Calculations on LiSbS2 in P21/m with DFT (PBE) yield a mean S NN distance of 2.475 Å.
Calculations on La4Te3SO4 in Cm with DFT (PBE) yield a mean S NN distance of 2.510 Å and a mean Te NN distance of 2.701 Å.
With DFT-LDA, we obtain for Li3 P1 S3 Se1 in Cm a mean S NN distance of 2.046 Å and a mean Se NN distance of 2.200 Å.
With DFT (PBEsol), we obtain for C2 Li4 O1 S5 in P1 a mean S NN distance of 1.724 Å.
With DFT (PBE), we obtain for Ag2 P2 S3 Te3 in Cm a mean S NN distance of 2.100 Å and a mean Te NN distance of 2.452 Å.
With PBE+D3(BJ), we obtain for S3 Se1 in Cmc2_1 a mean S NN distance of 2.122 Å.
With DFT (PBEsol), we obtain for S2 Sb4 Se1 Te3 in Cm a mean S NN distance of 2.536 Å and a mean Se NN distance of 2.697 Å.
Calculations on Cs4 Hg2 S1 Te3 in Pm with DFT (PBEsol) yield a mean S NN distance of 2.335 Å and a mean Te NN distance of 2.603 Å.